{"compound": "(10-10)-oriented Co1 Ir2 Sc3 surface", "space_group": "#164", "system": "11.6 Å thick", "method": "SOGGA", "remark": "doubtful: it includes the strain energy of another functional's geometry", "surface energy [J/m2]": 2.31}
{"compound": "(010)-oriented Al1 In1 P1 Sb1 surface", "space_group": "#9", "system": "12.7 Å thick", "method": "PBEsol+D3(BJ)", "remark": "doubtful: it includes the strain energy of another functional's geometry", "surface energy [J/m2]": 0.91}
{"compound": "(100)-oriented Au2 Rh1 Sc1 surface", "space_group": "#139", "system": "3.9 Å thick", "method": "SevenNet-0 (machine-learned potential)", "surface energy [J/m2]": 1.20}
{"compound": "(100)-oriented N2 Nb1 Y1 surface", "space_group": "#62", "system": "8.4 Å thick", "method": "AM05", "remark": "doubtful: it includes the strain energy of another functional's geometry", "surface energy [J/m2]": 2.76}
{"compound": "(100)-oriented Cu1 Ti1 Zr1 surface", "space_group": "#129", "system": "6.1 Å thick", "method": "DFT-PBEsol", "surface energy [J/m2]": 2.18}
{"compound": "(10-10)-oriented Al1 As6 In5 surface", "space_group": "#157", "system": "6.4 Å thick", "method": "DFT-PBEsol", "surface energy [J/m2]": 0.54}
{"compound": "BaMgAg", "space_group": "Pnma", "system": "(001) surface, 4.5 Å film", "method": "DFT-PBEsol", "surface energy [J/m2]": 0.54}
{"compound": "Rh2Ge", "space_group": "Pnma", "system": "(100) surface, 8.1 Å film", "method": "DFT-r2SCAN", "surface energy [J/m2]": 1.87}
{"compound": "(10-10)-oriented Ag1 Al2 Au2 Mg1 surface", "space_group": "#164", "system": "11.6 Å thick", "method": "BLYP", "remark": "doubtful: it includes the strain energy of another functional's geometry", "surface energy [J/m2]": 0.59}
{"compound": "(0001)-oriented In3 Rh2 surface", "space_group": "#164", "system": "16.4 Å thick", "method": "PET-OMAD-S (machine-learned potential)", "surface energy [J/m2]": 1.10}
{"compound": "(110)-oriented Co1 Fe2 Pt3 surface", "space_group": "#10", "system": "9.2 Å thick", "method": "HISS", "remark": "doubtful: it includes the strain energy of another functional's geometry", "surface energy [J/m2]": 1.80}
{"compound": "cubic BaF2", "space_group": "Fm-3m", "system": "(110) surface, 10.9 Å film", "method": "DFT-PBEsol", "surface energy [J/m2]": 0.45, "observed": "BaF2 (Fm-3m): surface energy = 0.28 J/m² (experimental)"}
{"compound": "(11-20)-oriented Ge1 Ir2 Mg4 Si1 surface", "space_group": "#187", "system": "6.3 Å thick", "method": "r²SCAN+SOC", "remark": "doubtful: it includes the strain energy of another functional's geometry", "surface energy [J/m2]": 1.37}
{"compound": "(11-20)-oriented Al1 Ga2 In1 P4 surface", "space_group": "#156", "system": "5.9 Å thick", "method": "r²SCAN+SOC", "remark": "doubtful: it includes the strain energy of another functional's geometry", "surface energy [J/m2]": 0.81}
{"compound": "(100)-oriented Cu3 Pt1 surface", "space_group": "#139", "system": "5.6 Å thick", "method": "GAM", "remark": "doubtful: it includes the strain energy of another functional's geometry", "surface energy [J/m2]": 1.53}
{"compound": "(10-10)-oriented Ca2 Pd6 Sb3 surface", "space_group": "#189", "system": "13.2 Å thick", "method": "DFT-HSE06", "remark": "doubtful: it includes the strain energy of another functional's geometry", "surface energy [J/m2]": 0.64}